DFT results

At the HSE level, BaCo2P2O8 (P-3) shows a computed max. energy gap near E<sub>F</sub> of 4.797 eV, a computed HOMO-LUMO energy gap ΔE<sub>HL</sub> of 4.797 eV and a maximum site-projected spin moment of 2.609 μ_B.
According to HISS, BaSrRu2Te2O12 (C2) has a magnetization M of 0.22 μB/atom.
According to r²SCAN+SOC, a (1 1 0)-oriented surface of cubic AlZnIr<sub>2</sub> (Fm-3m, #225) (12.7 Å film) (remark: doubtful) has a near-Fermi-level density of states (DOS, window half-width ≈ 0.2 eV) of 0.489 states/eV per atom.
At the LAK level, tetragonal MoZr<sub>2</sub>Ge<sub>2</sub> (P4/mbm, #127) (remark: doubtful: it includes the strain energy of another functional's geometry) shows an E<sub>f</sub> of -0.69 eV per atom.
At the r²SCAN level, a slab cut parallel to the (010) plane of Al<sub>2</sub>Cu<sub>2</sub>Ni (about 7 Å thick ({001} on the underlying tetragonal axes)) shows a work function of 4.49 eV.
At the r²SCAN level, a (1 0 1)-oriented surface of tetragonal Zn<sub>4</sub>PtY<sub>5</sub> (P4/mmm, #123) (6.9 Å film) shows a near-Fermi-level density of states (DOS, window half-width ≈ 0.2 eV) of 0.993 states/eV per atom.
At the GGA-PBEsol level, a neutral copper vacancy defect (VCu) in cubic CuMoTi<sub>2</sub> (Fm-3m, #225) (32-atom cell, from the pure elements) shows an E<sub>form</sub> of 2.05 eV.
According to OFR2, a neutral iridium vacancy defect (VIr) in rhombohedral Al<sub>4</sub>Ni<sub>2</sub>IrRu (R-3m, #166) (32-atom cell, from the pure elements) (remark: doubtful: it includes the strain energy of another functional's geometry) has an E<sub>form</sub> of 1.35 eV.
At the GGA-PBEsol level, monoclinic Sn<sub>2</sub>MgCaP<sub>4</sub>O<sub>16</sub> (C2/m, #12) shows an energy at which optical absorption first reaches 10 per micrometre of 4.676 eV, a spectral reflectance at 589 nm of 8.376 %, a n at 589 nm of 1.815, an optical constant k at λ = 589 nm of 0.000, a n at 193 nm of 1.888 and an optical constant k at λ = 193 nm of 0.227.
At the GGA-PBEsol level, rhombohedral Al<sub>2</sub>CuNi (R3m, #160) (remark: without LO-TO splitting) shows a highest optical phonon frequency at Γ of 359 cm⁻¹.
At the DFT-LDA level, rubidium incorporated on the potassium sublattice in CsKSb₃ (Fmmm) (1 in 6) (remark: doubtful: it includes the strain energy of another functional's geometry) shows an energy of substitution of -0.02 eV.
According to r²SCAN+SOC, a two-dimensional (2D) nanosheet of trigonal Fe<sub>2</sub>Te (P-3m1, #164) (1 layer) has a magnetization M of 1.74 μB/atom.